Calculated properties

LuTiSi in P4/nmm
functional: PBE
net moment: 0.00 μB per atom

Hf2Ti7C6 in R-3
functional: r2SCAN
volume: 12.8 Å³ per atom

SmTbMn2O6 in Pmc2_1
functional: r²SCAN+U+rVV10
remark: 4f moments left out
net moment: 0.80 μB per atom

CsBiSe2 in C2/c, gap: HSE06
functional: the Bethe-Salpeter equation (on r²SCAN's bands)
binding energy of the lowest singlet exciton by the Bethe-Salpeter equation: 0.481 eV
height of the first bright exciton above the lowest singlet: 182 meV
height of the lowest singlet exciton above the lowest triplet: 189.6 meV

Li5Ni3N3 in P-62m
functional: r2SCAN
net moment: 0.00 μB per atom

RbTaTe3 in P6_3/mmc
functional: r2SCAN
volume: 35.7 Å³ per atom

LaPtP in P-6m2
functional: r2SCAN
energy of formation: -1.55 eV per atom

Mg2FeO4 in I41/amd
functional: r²SCAN+U
net moment: 0.57 μB per atom

ScHfIr8 in Amm2, no spin
functional: r2SCAN
bulk modulus: 295 GPa

Mn3Fe5Co8 in Pm-3m
functional: r2SCAN
largest atomic moment: 3.24 μB
magnetisation: 2.35 T
size of the spin polarisation at Fermi level: 65 %
lead of parallel spins over the best other order: 251 meV per magnetic atom

Li3FeO4(O2) in P-4c2
functional: PBE
largest atomic moment: 1.14 μB
magnetisation: 0.00 T
lead of parallel spins over the best other order: -45 meV per magnetic atom

NaSn2P2 in R-3m
functional: r2SCAN
net moment: 0.00 μB per atom

VReBr2Cl4 in C2
functional: r²SCAN+U+rVV10
theoretical band gap: 1.20 eV

CsScBr3 in P6_3/mmc
functional: r2SCAN
volume: 33.3 Å³ per atom

Cs2RbAgF6 in Fm-3m
functional: r²SCANh
energy of formation: -2.34 eV per atom

CsCl-type LiPd
functional: r2SCAN
net moment: 0.00 μB per atom